## α-cristobalite-type SiO$_2$(101) with a surface OCH$_3$ concentration of 4.9 × 10¹⁸ m⁻², surface O atom (bonded to Si, and to In of the adsorbate; 1.2 Å below the adsorbate-free surface's top heavy atom) beside reacted InMe3 (split into C2H6In (on O) and C2H6 (with CH3 from the slab, with no bond to the surface)), coverage 0.61 × 10¹⁴ cm⁻²
HSE06 ΔSCF on r2SCAN+rVV10 geometries results
remark: its lab check passed, but had no case like this; other products may be lower
core-level O 1s binding energy (from the vacuum level of the adsorbate-free surface, calibrated to one measured line): 534.95 eV
core-level O 1s binding-energy shift (relative to the substrate's own line): -1.85 eV

## hydroxyl-covered monoclinic HfO$_2$($\bar{1}$11) with OH densities of 2.3 nm⁻² (terminal) and 2.3 nm⁻² (bridging), surface O atom (bonded to Hf, and to Sn of the adsorbate; level with the adsorbate-free surface's top heavy atom) beside the adsorbed product of the step O-H* + O-Sn(NMe2)3* → (O)2Sn(NMe2)2* + HNMe2 (earlier: Sn(NMe2)4 binds at O-H and loses NMe2 as HNMe2), coverage 0.76 × 10¹⁴ cm⁻²
PBEsol ΔSCF on r2SCAN+rVV10 geometries results
remark: its lab check passed, but had no case like this; the product may have lower forms
core-level O 1s binding energy (from the vacuum level of the adsorbate-free surface, calibrated to one measured line): 534.90 eV
core-level O 1s binding-energy shift (relative to the substrate's own line): -0.44 eV